DFT results

Tl3CeSb3Se8 (R-3m) was studied in r²SCAN+rVV10, where its mean atoms-in-molecules (AIM) basin volume for Tl equals 30.8 Å³, its mean atoms-in-molecules (AIM) basin volume for Ce equals 19.7 Å³, its mean atoms-in-molecules (AIM) basin volume for Sb equals 22.3 Å³ and its mean atoms-in-molecules (AIM) basin volume for Se equals 33.0 Å³.

Within r²SCAN, trigonal CdPtPuO₆ (P-31c) is found to have a total magnetic moment per atom of 0.00 μB per atom.